Computed values

Calculations on Tl4SnTe3 (I4/mcm, tetragonal) with r²SCAN+rVV10 yield a bulk modulus of 34 GPa. With r²SCAN+rVV10, we obtain for ordered Ba2Te0.5S2.5 (C2/m, monoclinic) a largest atomic moment of 0.19 μB and a size of the spin polarisation at Fermi level of 0.00 %. With DFT-r2SCAN, we obtain for ordered CaSn0.5Si0.5Te3 (P-1, triclinic) an energy of formation of -0.82 eV per atom. With DFT-r2SCAN, we obtain for Hf3O5 (P6_3/mmc, hexagonal) a density of 10.56 g/cm³, an energy above competing phases of 274 meV/atom, a cohesive energy of 7.46 eV/atom and a states at Fermi level of 0.16 per eV per atom.